Calculated properties

Cu2MgSiS4 (Pmn21), electrons by HSE06 with spin–orbit coupling → Seebeck coefficient S at T = 300 K and doping concentration 1e+18 cm⁻³ -328 μV/K, Seebeck coefficient S at T = 300 K and doping concentration 1e+19 cm⁻³ -150 μV/K, Seebeck coefficient S at T = 300 K and doping concentration 1e+20 cm⁻³ -88 μV/K, Seebeck coefficient S at T = 300 K and doping concentration 1e+21 cm⁻³ -52 μV/K
ZnIn2SeS3 (P1, no. 1), electron transport by HSE06 with spin–orbit coupling → Seebeck coefficient S at T = 300 K and doping concentration 1e+18 cm⁻³ -292 μV/K, Seebeck coefficient S at T = 300 K and doping concentration 1e+19 cm⁻³ -120 μV/K, Seebeck coefficient S at T = 300 K and doping concentration 1e+20 cm⁻³ -32 μV/K
BaBiO2(NO3) (Cm, no. 8), electron transport by r2SCAN with spin–orbit coupling → Seebeck coefficient S at T = 300 K and doping concentration 1e+18 cm⁻³ -658 μV/K, Seebeck coefficient S at T = 300 K and doping concentration 1e+19 cm⁻³ -460 μV/K, Seebeck coefficient S at T = 300 K and doping concentration 1e+20 cm⁻³ -265 μV/K, Seebeck coefficient S at T = 300 K and doping concentration 1e+21 cm⁻³ -91 μV/K
Mg3ZnO4 (P4/mmm, no. 123), electron transport by HSE06 with spin–orbit coupling → Seebeck coefficient S at T = 300 K and doping concentration 1e+18 cm⁻³ -355 μV/K, Seebeck coefficient S at T = 300 K and doping concentration 1e+19 cm⁻³ -170 μV/K, Seebeck coefficient S at T = 300 K and doping concentration 1e+20 cm⁻³ -48 μV/K
Ag2AlF5 (Immm, no. 71), p-type carriers by HSE06 with spin–orbit coupling (remark: The holes are so heavy that they may hop rather than move in bands, which the calculation assumes) → Seebeck coefficient S at T = 300 K and doping concentration 1e+18 cm⁻³ 736 μV/K, Seebeck coefficient S at T = 300 K and doping concentration 1e+19 cm⁻³ 538 μV/K, Seebeck coefficient S at T = 300 K and doping concentration 1e+20 cm⁻³ 342 μV/K, Seebeck coefficient S at T = 300 K and doping concentration 1e+21 cm⁻³ 164 μV/K
molybdenum sulfide selenide (P-6m2, no. 187), p-type carriers by r2SCAN with spin–orbit coupling (remark: The undoped crystal's own electrons and holes change the coefficient by 10 μV/K or more up to 10¹⁸ per cm³ at 600 K and up to 10¹⁹ at 900 K, and the second set's often at heavier doping and lower temperature too. Those values hang on the gap, and on giving electrons and holes the same relaxation time. r2SCAN usually makes a gap too narrow. HSE06 gives these bands a gap of 0.97 eV) → Seebeck coefficient S at T = 300 K and doping concentration 1e+18 cm⁻³ 481 μV/K, Seebeck coefficient S at T = 300 K and doping concentration 1e+19 cm⁻³ 288 μV/K, Seebeck coefficient S at T = 300 K and doping concentration 1e+20 cm⁻³ 138 μV/K, Seebeck coefficient S at T = 300 K and doping concentration 1e+21 cm⁻³ 40 μV/K
LaCuMgSe3 (P2_1/m, no. 11), electron transport by r2SCAN with spin–orbit coupling (remark: The undoped crystal's own electrons and holes change the coefficient by 10 μV/K or more up to 10¹⁸ per cm³ at 900 K, and the second set's often at heavier doping and lower temperature too. Those values hang on the gap, and on giving electrons and holes the same relaxation time. r2SCAN usually makes a gap too narrow. HSE06 gives these bands a gap of 1.49 eV) → Seebeck coefficient S at T = 300 K and doping concentration 1e+18 cm⁻³ -424 μV/K, Seebeck coefficient S at T = 300 K and doping concentration 1e+19 cm⁻³ -232 μV/K, Seebeck coefficient S at T = 300 K and doping concentration 1e+20 cm⁻³ -79 μV/K, Seebeck coefficient S at T = 300 K and doping concentration 1e+21 cm⁻³ -28 μV/K
monoclinic potassium hexachlorostannate, p-type carriers by r2SCAN with spin–orbit coupling → Seebeck coefficient S at T = 300 K and doping concentration 1e+18 cm⁻³ 733 μV/K, Seebeck coefficient S at T = 300 K and doping concentration 1e+19 cm⁻³ 535 μV/K, Seebeck coefficient S at T = 300 K and doping concentration 1e+20 cm⁻³ 337 μV/K, Seebeck coefficient S at T = 300 K and doping concentration 1e+21 cm⁻³ 145 μV/K
HfZrTiPd4As4 (Pm, no. 6), p-type carriers by r2SCAN with spin–orbit coupling (remark: The undoped crystal's own electrons and holes change the coefficient by 10 μV/K or more up to 10²⁰ per cm³ at 300 K, up to 10²¹ at 600 K and up to 10²¹ at 900 K, and the second set's often at heavier doping and lower temperature too. Those values hang on the overlap, and on giving electrons and holes the same relaxation time. r2SCAN can close a real gap. HSE06 gives these bands no gap) → Seebeck coefficient S at T = 300 K and doping concentration 1e+18 cm⁻³ 5 μV/K, Seebeck coefficient S at T = 300 K and doping concentration 1e+19 cm⁻³ 6 μV/K, Seebeck coefficient S at T = 300 K and doping concentration 1e+20 cm⁻³ 15 μV/K, Seebeck coefficient S at T = 300 K and doping concentration 1e+21 cm⁻³ 35 μV/K
cadmium pyrophosphate (P-1, no. 2), electron transport by HSE06 with spin–orbit coupling → Seebeck coefficient S at T = 300 K and doping concentration 1e+18 cm⁻³ -387 μV/K, Seebeck coefficient S at T = 300 K and doping concentration 1e+19 cm⁻³ -198 μV/K, Seebeck coefficient S at T = 300 K and doping concentration 1e+20 cm⁻³ -61 μV/K
LaY2N3 (C2/m, no. 12), electron transport by HSE06 with spin–orbit coupling → Seebeck coefficient S at T = 300 K and doping concentration 1e+18 cm⁻³ -445 μV/K, Seebeck coefficient S at T = 300 K and doping concentration 1e+19 cm⁻³ -253 μV/K, Seebeck coefficient S at T = 300 K and doping concentration 1e+20 cm⁻³ -93 μV/K, Seebeck coefficient S at T = 300 K and doping concentration 1e+21 cm⁻³ -22 μV/K
cadmium sulfide (R3m, no. 160), electron transport by HSE06 with spin–orbit coupling → Seebeck coefficient S at T = 300 K and doping concentration 1e+18 cm⁻³ -273 μV/K, Seebeck coefficient S at T = 300 K and doping concentration 1e+19 cm⁻³ -105 μV/K, Seebeck coefficient S at T = 300 K and doping concentration 1e+20 cm⁻³ -29 μV/K
La3NbO7 (Cmcm, no. 63), p-type carriers by HSE06 with spin–orbit coupling → Seebeck coefficient S at T = 300 K and doping concentration 1e+18 cm⁻³ 614 μV/K, Seebeck coefficient S at T = 300 K and doping concentration 1e+19 cm⁻³ 416 μV/K, Seebeck coefficient S at T = 300 K and doping concentration 1e+20 cm⁻³ 222 μV/K, Seebeck coefficient S at T = 300 K and doping concentration 1e+21 cm⁻³ 70 μV/K
AlVO4 (C2221), holes by r2SCAN with spin–orbit coupling → Seebeck coefficient S at T = 300 K and doping concentration 1e+18 cm⁻³ 771 μV/K, Seebeck coefficient S at T = 300 K and doping concentration 1e+19 cm⁻³ 572 μV/K, Seebeck coefficient S at T = 300 K and doping concentration 1e+20 cm⁻³ 374 μV/K, Seebeck coefficient S at T = 300 K and doping concentration 1e+21 cm⁻³ 177 μV/K
Cu2CrS4 (I-42m, no. 121), electron transport by HSE06 with spin–orbit coupling → Seebeck coefficient S at T = 300 K and doping concentration 1e+18 cm⁻³ -592 μV/K, Seebeck coefficient S at T = 300 K and doping concentration 1e+19 cm⁻³ -396 μV/K, Seebeck coefficient S at T = 300 K and doping concentration 1e+20 cm⁻³ -218 μV/K, Seebeck coefficient S at T = 300 K and doping concentration 1e+21 cm⁻³ -112 μV/K
ScSeS (P-1, no. 2), p-type carriers by r2SCAN with spin–orbit coupling → Seebeck coefficient S at T = 300 K and doping concentration 1e+18 cm⁻³ 532 μV/K, Seebeck coefficient S at T = 300 K and doping concentration 1e+19 cm⁻³ 336 μV/K, Seebeck coefficient S at T = 300 K and doping concentration 1e+20 cm⁻³ 157 μV/K, Seebeck coefficient S at T = 300 K and doping concentration 1e+21 cm⁻³ 44 μV/K
half-Heusler YPdSb (F-43m, no. 216), electron transport by r2SCAN with spin–orbit coupling (remark: The undoped crystal's own electrons and holes change the coefficient by 10 μV/K or more up to 10¹⁸ per cm³ at 300 K, up to 10²⁰ at 600 K and up to 10²⁰ at 900 K, and the second set's often at heavier doping and lower temperature too. Those values, of which some even have their sign reversed, hang on the gap, and on giving electrons and holes the same relaxation time. HSE06 gives these bands a gap of 0.34 eV) → Seebeck coefficient S at T = 300 K and doping concentration 1e+18 cm⁻³ -280 μV/K, Seebeck coefficient S at T = 300 K and doping concentration 1e+19 cm⁻³ -392 μV/K, Seebeck coefficient S at T = 300 K and doping concentration 1e+20 cm⁻³ -203 μV/K, Seebeck coefficient S at T = 300 K and doping concentration 1e+21 cm⁻³ -53 μV/K
NaSr2IO6 (P2_1/c, no. 14), electron transport by HSE06 with spin–orbit coupling → Seebeck coefficient S at T = 300 K and doping concentration 1e+18 cm⁻³ -422 μV/K, Seebeck coefficient S at T = 300 K and doping concentration 1e+19 cm⁻³ -231 μV/K, Seebeck coefficient S at T = 300 K and doping concentration 1e+20 cm⁻³ -79 μV/K
aluminum titanate (Cmc2_1, no. 36), electron transport by r2SCAN with spin–orbit coupling → Seebeck coefficient S at T = 300 K and doping concentration 1e+18 cm⁻³ -737 μV/K, Seebeck coefficient S at T = 300 K and doping concentration 1e+19 cm⁻³ -539 μV/K, Seebeck coefficient S at T = 300 K and doping concentration 1e+20 cm⁻³ -342 μV/K, Seebeck coefficient S at T = 300 K and doping concentration 1e+21 cm⁻³ -151 μV/K
α-silicon nitride, p-type carriers by r2SCAN with spin–orbit coupling → Seebeck coefficient S at T = 300 K and doping concentration 1e+18 cm⁻³ 669 μV/K, Seebeck coefficient S at T = 300 K and doping concentration 1e+19 cm⁻³ 471 μV/K, Seebeck coefficient S at T = 300 K and doping concentration 1e+20 cm⁻³ 271 μV/K, Seebeck coefficient S at T = 300 K and doping concentration 1e+21 cm⁻³ 63 μV/K
Ca2Bi2O7 (Imma, no. 74), electron transport by r2SCAN with spin–orbit coupling (remark: The undoped crystal's own electrons and holes change the coefficient by 10 μV/K or more up to 10¹⁸ per cm³ at 900 K, and the second set's often at heavier doping and lower temperature too. Those values hang on the gap, and on giving electrons and holes the same relaxation time. r2SCAN usually makes a gap too narrow. HSE06 gives these bands a gap of 1.93 eV) → Seebeck coefficient S at T = 300 K and doping concentration 1e+18 cm⁻³ -339 μV/K, Seebeck coefficient S at T = 300 K and doping concentration 1e+19 cm⁻³ -156 μV/K, Seebeck coefficient S at T = 300 K and doping concentration 1e+20 cm⁻³ -44 μV/K
KScO2 (R-3m), electrons by r2SCAN with spin–orbit coupling → Seebeck coefficient S at T = 300 K and doping concentration 1e+18 cm⁻³ -573 μV/K, Seebeck coefficient S at T = 300 K and doping concentration 1e+19 cm⁻³ -376 μV/K, Seebeck coefficient S at T = 300 K and doping concentration 1e+20 cm⁻³ -188 μV/K, Seebeck coefficient S at T = 300 K and doping concentration 1e+21 cm⁻³ -56 μV/K
KNa2AuO2 (Pnnm, no. 58), p-type carriers by r2SCAN with spin–orbit coupling (remark: The holes are so heavy that they may hop rather than move in bands, which the calculation assumes) → Seebeck coefficient S at T = 300 K and doping concentration 1e+18 cm⁻³ 783 μV/K, Seebeck coefficient S at T = 300 K and doping concentration 1e+19 cm⁻³ 585 μV/K, Seebeck coefficient S at T = 300 K and doping concentration 1e+20 cm⁻³ 387 μV/K, Seebeck coefficient S at T = 300 K and doping concentration 1e+21 cm⁻³ 190 μV/K
In3AlN4 (Cm, no. 8), electron transport by HSE06 with spin–orbit coupling → Seebeck coefficient S at T = 300 K and doping concentration 1e+18 cm⁻³ -248 μV/K, Seebeck coefficient S at T = 300 K and doping concentration 1e+19 cm⁻³ -91 μV/K, Seebeck coefficient S at T = 300 K and doping concentration 1e+20 cm⁻³ -25 μV/K